Relaxed structures from a DFT study of the aqueous oxidation of the Al-P bond of AlCl2(H2O)-PH2 (a cluster model of AlP) by H2O2; 3 further explicit waters, multistep oxidation

They can include metastable forms and fragments. Learned potentials proposed many of the starting structures.

The reactants' complex (1 Al, 2 Cl, 12 H, 6 O and 1 P atoms, singlet), relaxed in B3LYP-D4 in a continuum of water:
22
pbc="F F F"
O 0.952 -0.76 -0.603
Al 2.309 0.265 0.055
Cl 1.602 1.093 1.968
Cl 3.892 -1.153 0.497
P 2.724 1.993 -1.465
O -1.35 1.881 0.892
O -2.195 1.125 1.779
O -0.224 -2.595 0.757
O -2.52 -1.165 0.315
O -1.174 0.459 -1.48
H 0.167 -0.281 -1.029
H 0.555 -1.522 -0.045
H 3.851 2.491 -0.75
H 3.499 1.198 -2.356
H -0.448 1.699 1.239
H -2.344 0.277 1.279
H 0.018 -2.567 1.696
H -1.13 -2.202 0.708
H -3.417 -1.519 0.21
H -2.275 -0.776 -0.551
H -1.197 0.918 -2.334
H -1.295 1.143 -0.781

The products' complex (1 Al, 2 Cl, 12 H, 6 O and 1 P atoms, singlet), relaxed in B3LYP-D4 in a continuum of water:
22
pbc="F F F"
O -0.215 1.811 1.154
Al 0.751 1.761 -0.328
Cl 0.133 3.898 -1.015
Cl 2.923 2.228 -0.165
P 1.979 -0.884 0.907
O -1.429 -2.249 0.09
O 1.092 -0.09 -0.038
O 0.09 1.152 -1.964
O -1.131 -0.488 2.137
O -0.73 -1.237 -2.304
H -0.655 2.649 1.351
H -0.844 0.408 1.801
H 3.285 -1.049 0.428
H 1.468 -2.173 1.101
H 2.105 -0.31 2.18
H -1.363 -1.595 0.835
H -2.341 -2.576 0.117
H -0.404 1.768 -2.529
H -1.928 -0.327 2.663
H -0.25 0.189 -2.112
H -1.508 -1.276 -2.881
H -1.026 -1.607 -1.426

An intermediate (1 Al, 2 Cl, 12 H, 6 O and 1 P atoms, singlet), relaxed in B3LYP-D4 in a continuum of water:
22
pbc="F F F"
O 0.224 1.142 -1.079
Al 1.237 -0.407 -0.66
Cl 2.854 0.737 0.285
Cl 1.513 -1.022 -2.748
P 2.797 -2.569 -0.078
O -2.507 -0.339 -0.127
O -2.355 0.326 -1.395
O -0.067 -1.129 0.279
O -2.611 1.898 1.537
O -0.191 2.887 0.8
H 0.119 1.836 -0.342
H -0.699 0.929 -1.367
H 2.442 -3.876 -0.484
H 3.197 -2.859 1.246
H 4.075 -2.503 -0.675
H -2.633 1.067 1.008
H -1.568 -0.687 0.059
H 0.016 -2.023 0.636
H -2.689 1.612 2.46
H 0.441 2.794 1.529
H -2.536 -0.379 -2.044
H -1.059 2.566 1.161

An intermediate (1 Al, 2 Cl, 12 H, 6 O and 1 P atoms, singlet), relaxed in B3LYP-D4 in a continuum of water:
22
pbc="F F F"
O 0.418 0.562 -1.262
Al 0.483 0.855 0.687
Cl 2.298 2.233 0.238
Cl 0.371 1.428 2.924
P -0.984 2.964 0.285
O -1.046 -1.589 -2.003
O -1.379 -2.199 -0.74
O -0.995 -0.195 0.763
O 1.158 -2.973 -0.012
O 1.71 -0.612 0.961
H -0.08 -0.217 -1.623
H 1.24 0.662 -1.767
H -1.231 3.437 -1.023
H -2.312 2.948 0.766
H -0.547 4.166 0.878
H 0.216 -2.869 -0.289
H -1.914 -1.34 -2.37
H -1.422 -0.231 1.629
H 1.153 -3.664 0.668
H 1.499 -1.534 0.598
H -1.282 -1.401 -0.083
H 2.645 -0.431 0.775

An intermediate (1 Al, 2 Cl, 12 H, 6 O and 1 P atoms, singlet), relaxed in B3LYP-D4 in a continuum of water:
22
pbc="F F F"
O 0.807 1.479 -0.646
Al 0.975 -0.37 -0.095
Cl 3.118 0.012 0.636
Cl 1.615 -1.078 -2.218
P 1.344 -2.79 0.714
O -1.341 -0.647 -1.725
O -0.801 -0.816 -0.389
O 0.325 0.082 1.683
O -1.724 1.946 -1.141
O -1.715 1.721 1.634
H 1.431 1.826 -1.302
H -0.112 1.794 -0.898
H 0.42 -3.793 0.351
H 1.431 -3.048 2.099
H 2.538 -3.408 0.291
H -2.073 2.581 -1.785
H -0.569 -0.846 -2.304
H 0.989 0.433 2.299
H -1.785 1.046 -1.55
H -0.478 0.7 1.71
H -2.533 1.319 1.966
H -1.864 1.857 0.671

An intermediate (1 Al, 2 Cl, 12 H, 6 O and 1 P atoms, singlet), relaxed in B3LYP-D4 in a continuum of water:
22
pbc="F F F"
O 1.817 -0.535 0.524
Al 0.299 0.636 0.668
Cl -0.94 -0.754 1.981
Cl 1.304 1.797 2.37
P -1.668 2.328 0.858
O -0.313 0.471 -2.103
O -0.56 -0.14 -0.806
O 1.187 1.861 -0.593
O -0.767 -2.734 -1.357
O 1.524 -3.063 0.024
H 1.367 -3.566 0.838
H 2.499 -0.437 1.208
H -1.524 3.675 0.454
H -2.871 2.021 0.187
H -2.173 2.535 2.157
H -1.564 -3.088 -0.937
H -1.184 0.847 -2.326
H 1.211 2.817 -0.43
H -0.76 -1.76 -1.134
H 0.762 1.7 -1.472
H 1.697 -1.532 0.355
H 0.658 -3.078 -0.466

An intermediate (1 Al, 2 Cl, 12 H, 6 O and 1 P atoms, singlet), relaxed in B3LYP-D4 in a continuum of water:
22
pbc="F F F"
O -0.646 -0.5 1.536
Al -1.081 -0.144 -0.308
Cl -3.1 -1.216 -0.321
Cl 0.17 -1.946 -0.949
P -1.467 0.326 -2.826
O 0.589 2.303 -0.476
O 0.71 0.867 -0.616
O -1.704 1.488 0.175
O 1.536 -1.804 2.332
O 2.645 0.346 1.005
H -0.767 0.246 2.145
H 0.152 -1.019 1.838
H -2.51 1.202 -3.2
H -1.811 -0.789 -3.615
H -0.428 0.86 -3.618
H 1.646 -2.688 1.944
H -0.378 2.324 -0.178
H -2.537 1.778 -0.218
H 1.648 -1.922 3.289
H 2.393 -0.462 1.507
H 1.476 0.634 0.022
H 3.463 0.118 0.535

The products' complex (1 Al, 2 Cl, 12 H, 6 O and 1 P atoms, singlet), relaxed in B3LYP-D4 in a continuum of water:
22
pbc="F F F"
O -1.264 0.805 0.494
Al 0.357 0.679 -0.314
Cl 0.211 2.703 -1.446
Cl 2.485 0.155 -1.273
P 2.646 2.167 1.227
O -1.995 -2.333 -1.414
O 1.278 1.504 1.14
O -0.406 -0.273 -1.856
O -2.027 -1.565 1.183
O 0.567 -1.066 0.646
H -1.84 1.49 0.131
H -1.934 -0.575 1.006
H 3.707 1.268 1.394
H 2.688 3.018 2.34
H 2.97 2.959 0.119
H -2.188 -2.199 -0.455
H -2.848 -2.233 -1.865
H -1.014 -1.063 -1.704
H -2.444 -1.675 2.05
H 0.241 -0.537 -2.53
H 1.094 -1.743 0.194
H -0.284 -1.486 0.933

The products' complex (1 Al, 2 Cl, 12 H, 6 O and 1 P atoms, singlet), relaxed in B3LYP-D4 in a continuum of water:
22
pbc="F F F"
O -0.906 1.43 -0.903
Al 0.63 0.531 -0.064
Cl 0.506 2.264 1.577
Cl 2.114 1.729 -1.395
P 3.103 0.388 1.859
O -0.625 -0.457 1.146
O 2.068 -0.233 0.931
O 0.494 -0.891 -1.183
O -3.096 0.042 -1.397
O -1.697 -2.151 -0.653
H -1.745 0.909 -1.102
H -1.178 2.254 -0.468
H 2.641 0.611 3.162
H 3.614 1.611 1.407
H 4.203 -0.471 1.985
H -3.335 0.053 -2.337
H -1.212 0.084 1.697
H 0.86 -0.746 -2.065
H -2.766 -0.871 -1.22
H -0.815 -1.825 -1.022
H -1.181 -1.143 0.695
H -1.678 -3.119 -0.649

The reactants' complex (1 Al, 2 Cl, 12 H, 6 O and 1 P atoms, singlet), relaxed in B3LYP-D4 in a continuum of water:
22
pbc="F F F"
O -0.737 1.135 0.98
Al 0.381 1.069 -0.625
Cl 1.636 2.766 0.371
Cl -1.234 -0.402 -1.543
P 1.745 1.019 -2.633
O -2.812 -1.604 0.881
O -1.928 -1.067 1.881
O 0.314 -2.493 1.552
O -0.812 2.551 -1.326
O 1.371 -0.372 0.268
H -1.206 0.326 1.337
H -0.329 1.593 1.734
H 3.037 0.982 -2.037
H 1.723 -0.375 -2.918
H -2.427 -1.246 0.042
H 0.826 -2.781 2.326
H -1.155 -1.697 1.865
H 0.232 -3.28 0.987
H -0.365 3.4 -1.481
H -1.315 2.352 -2.134
H 2.104 -0.728 -0.261
H 0.95 -1.147 0.734

A reactant or product on its own (1 Al, 2 Cl, 4 H, 2 O and 1 P atoms, singlet), relaxed in B3LYP-D4 in a continuum of water:
10
pbc="F F F"
O -1.175 -0.62 1.637
Al -0.217 -0.619 0.046
Cl -1.552 -1.453 -1.411
Cl 1.54 -1.825 0.302
O 0.115 1.06 -0.155
P 0.975 2.023 -1.158
H -1.513 -1.436 2.049
H -0.968 0.015 2.349
H 0.573 1.53 -2.438
H 2.222 1.325 -1.221
